DFT results

GaSe (Pnnm) was studied in r2SCAN+rVV10, where its magnetic moment equals 0.00 μB per atom.
Within Meep, on r2SCAN, N8ScZr6 (Fm-3m) is found to have a wire-grid extinction ratio at 365 nm of 13.6 dB and a wire-grid transmittance at 365 nm of 72 %.
SbScSe3 (P63/m) was studied in HSE06, where its calculated band gap equals 1.64 eV.
Within r²SCAN, CoCu2Ni (P-6m2) (remark: the magnetic order is undecided) is found to have a magnetic moment of 0.53 μB per atom.
Within r2SCAN, with independent particles, Fe5O8Ti (R-3m) is found to have a film's extinction coefficient k at 193 nm of 1.14 and a film's refractive index n at 193 nm of 1.97.
Na3SbTe3 (P213) was studied in r2SCAN+rVV10, where its bulk modulus equals 18 GPa.
STl2 (P-3m1) was studied in vdW-DF-cx, where its formation energy equals -0.32 eV per atom. When STl2 (R-3) is measured, the formation enthalpy is -97.1 kJ/mol (298 K).
Within r²SCAN, the (10-11) surface of As2Sc3Te (P63/mmc) is found to have a surface energy of 1.01 J/m².
ordered GaSb0.75As0.25 (I-42m) was studied in r²SCAN, where its bulk modulus equals 57 GPa.
GaO6Sr2Ta (I4/m) was studied in r²SCAN, where its magnetic moment equals 0.00 μB per atom.
Within r²SCAN, AsSe2SiZr2 (P-4m2) is found to have a width of the hyperbolic range of photon energy of 0.08 eV, a chroma C* of 2, a lightness L* of 71, a redness a* of 0.00, a yellowness b* of -2 and a least plasma energy over polarisations of 1.60 eV.
Tl2ReO3F3 (P3m1) was studied in r2SCAN+rVV10, where its volume equals 15.7 Å³ per atom.
Ni2SbTe2 (P63/mmc) was studied in r²SCAN, where its mean ε2 of the transitions between bands from 800 to 2500 nm equals 29.4, its mean absorption of a small sphere in water from 700 to 1350 nm equals 4.9 μm² per μm³ and its mean absorption of a small sphere in water from 400 to 700 nm equals 15.5 μm² per μm³.
Au7InGa3Rh3O14 (R3) was studied in DD-r2SCANH with spin-orbit coupling, where its calculated band gap equals 1.59 eV.
BeMgO4Si (Cmcm) was studied in r²SCAN, where its density equals 3.31 g/cm³, its energy above competing phases equals 78 meV/atom and its cohesive energy equals 6.03 eV/atom.
GaK2O10V3 (Pna21) was studied in r2SCAN+U, where its bulk modulus equals 65 GPa.